Calculations on an O atom (neighbours Ga at 1.82 Å (which has 4 O), Zn at 1.92 Å (4 O), Zn at 1.99 Å (4 O); 2.47 Å from the defect) at interstitial H (charge -1; as H on metal; nearest metals Zn at 1.7 Å, In at 2.0 Å, Ga at 2.4 Å, Zn at 3.0 Å and Ga at 3.1 Å) in amorphous InGaZnO4 quenched at 3 K/ps with HSE06 on r²SCAN geometries (remark: such values missed their lab check; a learned potential made the glass; usually not the lowest form at this charge) yield a ¹⁷O NMR quadrupolar coupling parameter C_Q of 4.90 MHz and an asymmetry parameter η of the electric field gradient tensor of 0.38.